[HSE06 hybrid DFT] Y3N2 (space group R-3m, rhombohedral) (remark: doubtful: the cell is unstable against strain in DFT): second-order elastic constant C11 = 221.6 GPa, second-order elastic constant C12 = 62.19 GPa, second-order elastic constant C13 = 32.77 GPa, second-order elastic constant C33 = 205.4 GPa, second-order elastic constant C44 = -17.42 GPa
[Stillinger-Weber (force field)] Hg4SSeTe2 (space group I-4, tetragonal): bulk modulus B0 = 49 GPa
[r2SCAN meta-GGA] YSc2Al2N5 (space group R3m, rhombohedral), biaxially strained by -3% in the (0001) plane: E_strain = 33.49 meV/atom, mean in-plane stress (negative in compression) = -17.09 GPa
[GGA-PBEsol] Sc2ZrCo3 (space group P4/mmm, tetragonal) (remark: doubtful): density of states within about 0.2 eV of the Fermi energy = 0.672 states/eV per atom, spin polarisation in the vicinity of the Fermi level = 11.61 %
[r2SCAN meta-GGA] HfTiNi2Si2 (space group Amm2), -1.5% biaxial strain in the (001) plane: density of states within about 0.2 eV of the Fermi energy = 0.484 states/eV per atom, E_strain = 4.750 meV/atom, mean in-plane stress (negative in compression) = -3.614 GPa
[GGA-PBEsol] Sr4CaZn (space group P4/mmm, tetragonal), biaxially strained by -2.4% in the (001) plane: calculated energy gap = 0.00 eV
[GGA-PBEsol] HfZrPt2AlBi (space group I-4, tetragonal), +1% uniaxial deformation along [001]: volume per atom = 21.0 Å3/atom
[GGA-PBEsol] ZnHfO3 (space group R3c) (remark: doubtful): second-order elastic constant C33 = 258.6 GPa, Poisson's ratio from the Hill-averaged bulk and shear moduli = 0.316, isotropic aggregate VP = 5.884 km s⁻¹